First-principles data

With r2SCAN on r2SCAN+rVV10 geometries, we obtain for an O atom (in a molecule with no bond to the surface; bonded to C; accepting 2 H bonds from O) of intact adsorbed acetic acid on OH-terminated α-quartz SiO2(0001) with 9.7 OH nm⁻² as geminal silanols (adsorbate coverage of 0.70 per nm²) a Bader charge of O (ground state) of -1.24 e, a Bader charge of O (with the core hole, counting its charge) of -0.71 e and an adsorbate's gain of Bader electrons with the core hole (which overstates the charge transfer) of 0.11.
With HSE06 on r2SCAN geometries, we obtain for an O atom (bonded to 1 In and 2 Ga; 2.85 Å from the defect) at an O vacancy (charge 0; the missing O was bonded to 3 In and 1 Ga; nearest metals Ga at 1.6 Å, In at 2.1 Å, In at 2.6 Å, In at 2.6 Å and Ga at 3.6 Å) in amorphous InGaO_x (In/Ga = 1/1) (remark: such values missed their lab check; a learned potential made the glass) a quadrupole coupling C_Q of ¹⁷O of 6.43 MHz.
With HSE06, we obtain for P_N–Fe_Ga in alpha-GaN (charge -1, spin 2, about Cs symmetry, nucleus: N with 4 Ga at 1.95 to 1.98 Å, 2.79 Å from the atom with the most spin) a principal ¹⁴N hyperfine value (smallest in size) of 3.12 MHz, a principal ¹⁴N hyperfine value (middle in size) of 3.17 MHz, a principal ¹⁴N hyperfine value (largest in size) of 4.38 MHz and a core-polarization part of the isotropic ¹⁴N hyperfine coupling of -0.20 MHz.
With rev-vdW-DF2//r2SCAN+rVV10, we obtain for N* on GaAs(110) (1 OH per top-layer Ga, 1 H per top-layer As) (coverage 0.74 per nm², reacted: NH (with H from the surface, on As and Ga)) (remark: not checked against measurements; the surface is metastable, as it has a lower form; other products may be lower) a reactive adsorption energy from the gas (negative if exothermic) of -4.18 eV.
With HSE06 on r2SCAN geometries, we obtain for an O atom (bonded to 2 In and 1 Ga; 2.85 Å from the defect) at an O vacancy with one H 3.2 Å away (charge -1; as H on metal; the missing O was bonded to 2 In, 1 Ga and 1 Zn; the metals nearest to the vacant site are Ga at 1.5 Å, In at 1.9 Å, In at 2.1 Å, Ga at 3.7 Å and In at 3.8 Å) in amorphous phase of In-Ga-Zn-O with 4:1:1 cation stoichiometry (remark: such values missed their lab check; a learned potential made the glass; it may ionize in a larger cell; metals trap two of the electrons, and in HSE06 such forms are almost never as stable as charge +1; includes a lasting rearrangement of the glass) a quadrupole coupling C_Q of ¹⁷O of 4.00 MHz.
Calculations on a Ga atom (neighbours O at 1.86, 1.88, 1.91, 1.96 and 2.04 Å; nearest metal In at 2.99 Å; 1.99 Å from the defect) at an O vacancy (charge +2; the missing O was bonded to 2 In and 1 Ga; nearest metals Ga at 2.0 Å, In at 2.0 Å, In at 2.5 Å, In at 3.4 Å and In at 3.4 Å) in amorphous InGaO_x (In/Ga = 2/1) with HSE06 on r2SCAN geometries (remark: such values missed their lab check; a learned potential made the glass) yield a quadrupole coupling C_Q of ⁷¹Ga of -16.9 MHz and a field-gradient asymmetry η of 0.55.
Calculations on a C atom (bonded to 3 H and N; one of 6 alike) of intact adsorbed ZrCp(NMe2)3 on clean (010) face of orthorhombic NiSi (Pnma, shortest axis b) (adsorbate coverage of 0.44 per nm²) with r2SCAN ΔSCF on r2SCAN+rVV10 geometries (remark: not checked against measurements; the thin slab distorts; the surface is metastable, as it has a lower form; partly dissociated, with a bond stretched by over 18%; a charge-transfer final state, so the main line may lie higher) yield a core-level C 1s binding-energy shift (relative to C bonded to 3 H and N in gaseous ZrCp(NMe2)3, after adding the adsorbate-free surface's work function) of 0.00 eV and a final-state (screening) part of the C 1s shift (relative to C bonded to 3 H and N in gaseous ZrCp(NMe2)3, after adding the adsorbate-free surface's work function) of -1.48 eV.
Calculations on a self-standing CeO2(111) film of 6 cationic layers derived from the bulk Fm-3m fluorite structure (bare 1×2 supercell of 102 Å² with 1 Hf substituting for Ce, dopants at mid-film) with r2SCAN+rVV10 (remark: not checked against measurements) yield a solution energy (taking up monoclinic HfO2 and giving off fluorite CeO2) of 0.781 eV per Hf and a magnitude of the change on doping in the vacuum-level step of 0.00 eV.
With binary-encounter-Bethe (BEB) theory on G0W0 levels//ωB97X-D3(BJ), we obtain for gaseous RuCpH (name: (cyclopentadienyl)hydridoruthenium) (remark: not checked against measurements) an electron-impact ionization rate coefficient (Maxwellian electrons, kT = 2 eV) of 1.5e-15 m³/s, an electron-impact ionization rate coefficient (Maxwellian electrons, kT = 3 eV) of 8.3e-15 m³/s, an electron-impact ionization rate coefficient (Maxwellian electrons, kT = 5 eV) of 4e-14 m³/s and an electron-impact ionization rate coefficient (Maxwellian electrons, kT = 10 eV) of 1.6e-13 m³/s.
Calculations on polar orthorhombic Hf0.5Zr0.5O2 (space group 29) with cation-site Zn at 3.12% and compensating O vacancies on 1.56% of the O sublattice ((001) film, +2% biaxial strain, Zr16Hf15ZnO63 SQS cell, homogeneous polarization switching via Pbcm with O crossing the cation planes) with LDA (remark: not checked against measurements) yield a switching barrier of 139.0 meV per formula unit, an energy of the reversed state relative to the start, with the dopants left in place of 0.4 meV per formula unit and a spontaneous polarization (half the charge switched along c) of 67.8 μC/cm².
With RPBE//rev-vdW-DF2, we obtain for splitting of Ir(CH2CH)(C2H4)* into co-products Ir(C2H4)* and CH2CH* on the (100) face of iridium an activation barrier from the adsorbed reactant of 0.36 eV.
With r2SCAN+rVV10 with HSE06 band edges, we obtain for the point defect B_i in rock-salt PbSe (using elemental reference phases for the atomic chemical potentials) (remark: a lower state may be missing; not checked against measurements) a formation energy with Fermi level in mid gap of 2.62 eV and a most stable charge with Fermi level in mid gap of 3 e.
With r2SCAN+rVV10, we obtain for the band of the Hf-O stretch of O bonded to two Hf and Ru (mixed with the antisymmetric Hf-O stretch of O bonded to three Hf and Ru; Ru-O stretch of O bonded to two Hf and Ru; the higher in wavenumber of 2 such; one mode per cell) at the reacting site after the step O-H* + RuCp2 → O-Ru(C5H5)* + CpH on hydroxylated monoclinic HfO2(-111), with 2.3 terminal OH and 2.3 bridging OH per nm² (1.3 nm² cell) (remark: not checked against measurements; the product may have lower forms; less sure, as it couples to atoms that were held) an infrared intensity (per cell, field normal to the surface) of 37 km/mol.
With r2SCAN + one-dimensional multiphonon theory with HSE06 coupling, we obtain for V_C–Al_Si in 4H-SiC (C on h and Si on k, m = 0 μB at charge +1, m = 1 μB at charge 0, q = +1 in a metastable configuration) (remark: other routes probably dominate; such values missed their lab check badly, and real capture can be far faster) a direct multiphonon capture cross-section at 300 K (hole capture at charge 0) of 1.4e-20 cm².
Calculations on an O atom (bonded to 3 Ga at 1.84 to 2.01 Å) in amorphous Ga2O3 (defect-free, quenched sample 5) with r2SCAN (remark: such values missed their lab check; a learned potential made the glass) yield a quadrupole coupling C_Q of ¹⁷O of 6.05 MHz and a field-gradient asymmetry η of 0.60.
With optB88-vdW//rev-vdW-DF2, we obtain for the reaction MoO2Br2(g) + 5/3 BH3(g) → Mo(s) + 2/3 BBr3(g) + BH2OH(g) + H2O(g) (remark: this method missed its lab check, putting depositions too far uphill) an electronic reaction energy of -1.88 eV, a reaction free energy with each gas at 1 bar (200 °C) of -1.57 eV, a reaction free energy with each gas at 1 bar (300 °C) of -1.55 eV and a reaction free energy with each gas at 1 bar (400 °C) of -1.54 eV.
Calculations on a Zn atom (bonded to 4 O; 3.94 Å from the defect) at interstitial H (charge +1; as a hydroxyl; nearest metals Zn at 2.2 Å, Zn at 2.5 Å, In at 2.6 Å, In at 2.6 Å and In at 2.8 Å) in amorphous InZnO_x (In/Zn = 1/2) with r2SCAN (remark: not checked against measurements; a learned potential made the glass; without the cell's charged background, about 0.2 eV higher per unit of positive charge; with the core hole its sign may differ) yield an initial-state Zn 1s binding-energy shift (relative to its element's mean in the defect-free film) of -0.03 eV and an initial-state Zn 1s binding-energy shift (relative to the same atom without the defect) of 0.07 eV.
Calculations on a Zn atom (bonded to 4 O at 1.93 to 2.12 Å) in amorphous phase of In-Ga-Zn-O with 1:3:6 cation stoichiometry (quenched structure 8, no defects) with r2SCAN (remark: such values missed their lab check; a learned potential made the glass) yield a quadrupole coupling C_Q of ⁶⁷Zn of 20.0 MHz and a field-gradient asymmetry η of 0.81.
Calculations on the SiH2(OH)-GeH3 + H2SO5 reaction in water (Si–Ge bond oxidation, cluster model of SiGe) (microsolvated by 3 additional waters, 1 M etchant with its components preassociated, oxidation via a stepwise route) with LC-ωPBE-D3(BJ)/SMD//B3LYP-D4 (remark: this method missed its lab check; the change with temperature is unreliable; a lower path may exist; ωB97M-V's barriers for Ge and SiGe are far above those from measured etch rates) yield a log10 of the Eyring rate per bond in s⁻¹ (80 °C, 1 mol/L of preassociated etchant) of -4.8 and a log10 of the Eyring rate per bond in s⁻¹ (130 °C, 1 mol/L of preassociated etchant) of -3.7.
With RPBE//rev-vdW-DF2, we obtain for Rh(C2H4)2(2,4-pentanedionate) adsorbed on Rh(111) with a precoverage of 6.4 CH3 per nm² (1.57 nm² cell, acac: acetylacetonate) (remark: a rough estimate, and no saddle; the path's top lies elsewhere) an energy to press the molecule through the layer, relative to the gas of 3.14 eV.
Calculations on the etch step (*C)2(*CF)CF + HF(g) → (*C)2CF2 + *CHF (HF breaking the C-C dimer bond) on dimer-reconstructed diamond(100)-(2×1) capped with one F per dimer atom (1.01 nm² surface cell) with rev-vdW-DF2//r2SCAN+rVV10 (remark: not checked against measurements) yield an adsorption energy before reaction (negative if bound) of -0.08 eV and a reaction energy (from the separated reactants to the product) of 5.61 eV.
With ωB97X-D3(BJ), we obtain for the gas-phase reaction Hf(CH3O)(MeCp)2(CH3) + Si(O)(OSiH3)2 → Hf(OSi(OCH3)(OSiH3)2)(MeCp)2(CH3) (second reactant: a molecular model of a silanone, which is an Si=O; surface modeled: silica) a Hf-O distance (broken bond, in the product) of 4.16 Å, a Hf-O Mayer bond order (broken bond, in the product) of 0.00, a Hf-O distance (new bond in the product) of 1.99 Å, a Hf-O Mayer bond order (new bond in the product) of 0.85, a Si-O distance (new bond in the product) of 1.63 Å and a Si-O Mayer bond order (new bond in the product) of 1.21.
Calculations on the reaction Hf(N(CH3)2)(NH3)(Cp)* → Hf(NH3)(Cp)* + N(CH3)2* on Hf/N-terminated HfN(100) with r2SCAN+rVV10//rev-vdW-DF2 (remark: the same calculation in rev-vdW-DF2 missed its lab check) yield an activation barrier from the adsorbed reactant of 1.21 eV.
Calculations on P substituting for Al at the coincidence interface of RuAl(110) with Ta-terminated WC-type TaN(0001) (most stable site, one solute atom per 1.51 nm², matched at 6:10 surface cells, rotated by 24.7°, TaN strained by 1.6% and -0.5%) with r2SCAN (remark: an idealized interface, with no sites tried inside the TaN) yield a shortest P-Ru distance from the solute of 2.26 Å, a shortest P-Ta distance from the solute of 2.51 Å, a shortest P-Al distance from the solute of 2.84 Å, a Bader charge of the P solute of -0.51 e and a Voronoi volume of the P solute of 12.7 Å³.